DFT results

low-density amorphous InGaZnO4 (5.53 g/cm³), O atom (bonded to 3 In and 1 Zn; 3.61 Å from the defect) at interstitial H (charge +1; as a hydroxyl; nearest metals In at 2.6 Å, Zn at 2.7 Å, In at 2.8 Å, Ga at 3.0 Å and In at 3.1 Å) / r²SCAN (remark: such values missed their lab check; a learned potential made the glass) / electric quadrupole coupling constant C_Q of the O-17 nucleus 2.75 MHz / quadrupolar asymmetry parameter ηQ 0.73